Calculated properties

r²SCAN run on tetragonal H2 Hf2 Os1 (I4/mmm, tetragonal) finished: bare conduction-electron plasma energy Ep = 2.72 eV, first (lowest) plasmon energy = 16.83 eV, percentage of solar radiation absorbed by an opaque slab = 55 %, visible light transmittance of a 10 nm film = 28 %, width of the photon-energy range with hyperbolic dispersion = 0.00 eV, mean imaginary dielectric constant ε₂ due to interband transitions at wavelengths of 800 to 2500 nm = 19
r²SCAN run on La2RhAu3Sn4 (P-4m2) finished: bare conduction-electron plasma energy Ep = 4.20 eV, lowest unscreened intraband plasma energy over electric-field directions = 3.47 eV, first (lowest) plasmon energy = 11.99 eV, negative of the ratio of the real to the imaginary part of the permittivity at 633 nm = 0.08, percentage of solar radiation absorbed by an opaque slab = 42 %, visible light transmittance of a 10 nm film = 27 %
r²SCAN run on rhombohedral Cu9 Mg1 Y2 (R-3m, rhombohedral) finished: bare conduction-electron plasma energy Ep = 3.95 eV, lowest unscreened intraband plasma energy over electric-field directions = 3.79 eV, first (lowest) plasmon energy = 10.59 eV, negative of the ratio of the real to the imaginary part of the permittivity at 633 nm = 0.67, percentage of solar radiation absorbed by an opaque slab = 31 %, visible light transmittance of a 10 nm film = 31 %
r²SCAN run on orthorhombic Ca3 Pd3 Zn2 (Cmcm, orthorhombic) finished: bare conduction-electron plasma energy Ep = 3.89 eV, lowest unscreened intraband plasma energy over electric-field directions = 3.02 eV, first (lowest) plasmon energy = 6.98 eV, negative of the ratio of the real to the imaginary part of the permittivity at 633 nm = 0.80, percentage of solar radiation absorbed by an opaque slab = 35 %, visible light transmittance of a 10 nm film = 39 %
r²SCAN run on cubic Au1 Ir5 S8 (F-43m, cubic) finished: bare conduction-electron plasma energy Ep = 1.34 eV, first (lowest) plasmon energy = 22.95 eV, percentage of solar radiation absorbed by an opaque slab = 59 %, visible light transmittance of a 10 nm film = 37 %, mean imaginary dielectric constant ε₂ due to interband transitions at wavelengths of 800 to 2500 nm = 21
r²SCAN run on Fe4Pd5Pt (P4/mmm) finished: bare conduction-electron plasma energy Ep = 6.27 eV, lowest unscreened intraband plasma energy over electric-field directions = 5.00 eV, negative of the ratio of the real to the imaginary part of the permittivity at 633 nm = 0.47, percentage of solar radiation absorbed by an opaque slab = 32 %, visible light transmittance of a 10 nm film = 21 %, width of the photon-energy range with hyperbolic dispersion = 0.00 eV
r²SCAN run on pyrite-type RhTe2 finished: bare conduction-electron plasma energy Ep = 4.01 eV, first (lowest) plasmon energy = 5.97 eV, percentage of solar radiation absorbed by an opaque slab = 51 %, visible light transmittance of a 10 nm film = 22 %, mean imaginary dielectric constant ε₂ due to interband transitions at wavelengths of 800 to 2500 nm = 17
r²SCAN run on tetragonal Sc2 Se1 Si1 (P4/mmm, tetragonal) finished: bare conduction-electron plasma energy Ep = 2.97 eV, lowest unscreened intraband plasma energy over electric-field directions = 2.88 eV, first (lowest) plasmon energy = 17.41 eV, percentage of solar radiation absorbed by an opaque slab = 55 %, visible light transmittance of a 10 nm film = 35 %, width of the photon-energy range with hyperbolic dispersion = 0.00 eV